Ti<sub>2</sub>PdAu<sub>3</sub> intermetallic (P4mm), lattice parameters set to Zr<sub>2</sub>PdAu<sub>3</sub> values
functional: r2SCAN+SOC
density of states N(E) averaged over approximately E<sub>F</sub> ± 0.2 eV: 0.578 states/eV per atom

CaScZn4 (F-43m), on the lattice of CaYZn4
functional: TPSS
density of states N(E) averaged over approximately E<sub>F</sub> ± 0.2 eV: 0.535 states/eV per atom